DFT results

vdW-DF-cx gives zinc-blende indium(III) phosphide (space group F-43m) (+2% (110) biaxial strain, out-of-plane dimension fixed) a strain-induced change in total energy of 9.193 meV per atom and an average in-plane stress (tensile positive) of 2.815 GPa.

MACE-MPA-0 (machine-learned potential) predicts that rock-salt TiC (space group Fm-3m) (+1.12% shear strain between [110] and [001]) has a strain-induced change in total energy of 0.713 meV per atom and a stress in shear of 2.007 GPa.

GFN1-xTB (tight binding) predicts that germanium carbide (GeC) (space group R-3m) ((0001)-plane biaxial strain: +1.2%) has a strain-induced change in total energy of 3.805 meV per atom and an average in-plane stress (tensile positive) of 3.827 GPa.

PET-MAD-S 1.6 (machine-learned potential) gives antifluorite dipotassium telluride (+2% (001) biaxial strain, out-of-plane dimension fixed) a strain-induced change in total energy of 3.564 meV per atom and an average in-plane stress (tensile positive) of 0.612 GPa.

GGA-PBEsol predicts that CaGaSiH (space group P3m1) (+3% (0001) biaxial strain, out-of-plane dimension fixed) has a strain-induced change in total energy of 17.00 meV per atom.

PET-OMAD-S (machine-learned potential) gives magnesium aluminum oxide spinel (uniaxial ε_[001] = -3%, ε$_⊥$ = 0) a strain-induced change in total energy of 7.120 meV per atom and an axial stress under uniaxial loading (tensile positive) of -8.017 GPa.

GGA-PBEsol predicts that half-Heusler YNiSb (uniaxial strain ∥ [001]: -1.5%) has a strain-induced change in total energy of 2.933 meV per atom and an axial stress under uniaxial loading (tensile positive) of -3.014 GPa.

GGA-PBEsol gives marcasite-type ruthenium diarsenide (space group Pnnm) ((100)-plane biaxial strain: -1.5%) a strain-induced change in total energy of 7.638 meV per atom and an average in-plane stress (tensile positive) of -4.925 GPa.

Tersoff (force field) gives ordered Ge$_{0.25}$Si$_{0.75}$ (space group P3m1) ((0001)-plane biaxial strain: -0.8%) a strain-induced change in total energy of 1.733 meV per atom and an average in-plane stress (tensile positive) of -1.698 GPa.

PET-OMAD-S (machine-learned potential) gives fluorite-type platinum dialuminide ((110)-plane biaxial strain: +3%) a strain-induced change in total energy of 14.81 meV per atom and an average in-plane stress (tensile positive) of 3.653 GPa.

PET-OMAD-S (machine-learned potential) predicts that alpha-copper(I) gallium oxide ((0001)-plane biaxial strain: +1%) has a strain-induced change in total energy of 1.835 meV per atom and an average in-plane stress (tensile positive) of 2.655 GPa.

r2SCAN+D3(BJ) predicts that RbN3 (space group P4/mmm) (+1.5% biaxial strain in the (100) plane) has a strain-induced change in total energy of 1.186 meV per atom and an average in-plane stress (tensile positive) of 0.910 GPa.

spline MEAM (force field) predicts that W (space group Im-3m) (-3% biaxial strain in the (001) plane) has a strain-induced change in total energy of 55.47 meV per atom and an average in-plane stress (tensile positive) of -18.67 GPa.

PET-OMat-S (machine-learned potential) predicts that fluorite-type NbH2 (space group Fm-3m) (+1.2% uniaxial strain along [001]) has a strain-induced change in total energy of 0.488 meV per atom and an axial stress under uniaxial loading (tensile positive) of 1.827 GPa.

LDA predicts that rock-salt calcium sulphide (space group Fm-3m) ((111)-plane biaxial strain: -0.8%) has a strain-induced change in total energy of 1.085 meV per atom and an average in-plane stress (tensile positive) of -1.020 GPa.

GGA-PBEsol gives wurtzite zinc(II) oxide (uniaxial strain ∥ [0001]: -1%) a strain-induced change in total energy of 0.564 meV per atom and an axial stress under uniaxial loading (tensile positive) of -1.404 GPa.

rigid-ion Morse (force field) predicts that 3R-copper(I) aluminate ((0001)-plane biaxial strain: +0.5%) has a strain-induced change in total energy of 0.584 meV per atom and an average in-plane stress (tensile positive) of 1.890 GPa.

EAM (force field) gives fcc copper ((001)-plane biaxial strain: +0.8%) a strain-induced change in total energy of 0.449 meV per atom and an average in-plane stress (tensile positive) of 0.749 GPa.

PBEsol+D3(BJ) gives β-beryllia (under +2.25% shear between [100] and [001]) a strain-induced change in total energy of 1.457 meV per atom and a stress in shear of 2.950 GPa.

GFN1-xTB (tight binding) predicts that boron nitride (BN) (space group Fmm2) (+1% (010) biaxial strain, out-of-plane dimension fixed) has a strain-induced change in total energy of 6.033 meV per atom and an average in-plane stress (tensile positive) of 10.15 GPa.

LDA predicts that ordered AlP$_{0.5}$As$_{0.5}$ (space group P3m1) ((0001)-plane biaxial strain: +2.4%) has a strain-induced change in total energy of 13.20 meV per atom and an average in-plane stress (tensile positive) of 4.052 GPa.

MACE-MPA-0 (machine-learned potential) predicts that InAlP2 (space group P3m1) (+0.8% biaxial strain in the (0001) plane) has a strain-induced change in total energy of 1.602 meV per atom and an average in-plane stress (tensile positive) of 1.346 GPa.

r2SCAN+rVV10 gives tetragonal platinum monosulfide ((001)-plane biaxial strain: -1.5%) a strain-induced change in total energy of 4.594 meV per atom and an average in-plane stress (tensile positive) of -2.594 GPa.

LDA predicts that wurtzite gallium(III) nitride (uniaxial strain ∥ [0001]: -3%) has a strain-induced change in total energy of 11.35 meV per atom and an axial stress under uniaxial loading (tensile positive) of -10.68 GPa.

LDA predicts that rock-salt NaCl (space group Fm-3m) (+1.5% biaxial strain in the (001) plane) has a strain-induced change in total energy of 2.227 meV per atom and an average in-plane stress (tensile positive) of 1.083 GPa.

PET-OMAD-S (machine-learned potential) gives antifluorite disodium selenide (space group Fm-3m) (uniaxial ε_[001] = +3%, ε$_⊥$ = 0) a strain-induced change in total energy of 2.988 meV per atom and an axial stress under uniaxial loading (tensile positive) of 1.235 GPa.

PET-OMat-S (machine-learned potential) gives CaZn$_2$P$_2$ (space group P-3m1) (uniaxial ε_[0001] = -3%, ε$_⊥$ = 0) a strain-induced change in total energy of 6.774 meV per atom and an axial stress under uniaxial loading (tensile positive) of -3.728 GPa.

MACE-MPA-0 (machine-learned potential) predicts that zinc-blende GaP (space group F-43m) (-1% biaxial strain in the (111) plane) has a strain-induced change in total energy of 2.159 meV per atom and an average in-plane stress (tensile positive) of -1.662 GPa.

GFN1-xTB (tight binding) predicts that 3C-carborundum (space group F-43m) (uniaxial ε_[001] = +2%, ε$_⊥$ = 0) has a strain-induced change in total energy of 4.576 meV per atom and an axial stress under uniaxial loading (tensile positive) of 6.444 GPa.

GGA-PBEsol gives fluorite cadmium(II) fluoride (+2.4% (001) biaxial strain, out-of-plane dimension fixed) a strain-induced change in total energy of 9.912 meV per atom and an average in-plane stress (tensile positive) of 5.513 GPa.

r²SCAN gives galena (lead sulphide) (space group Fm-3m) ((111)-plane biaxial strain: +3%) a strain-induced change in total energy of 11.78 meV per atom and an average in-plane stress (tensile positive) of 2.338 GPa.

rigid-ion Morse (force field) predicts that ordered Mg$_{0.5}$Zn$_{0.5}$O (space group P4/mmm) ((001)-plane biaxial strain: +2.4%) has a strain-induced change in total energy of 9.950 meV per atom and an average in-plane stress (tensile positive) of 6.695 GPa.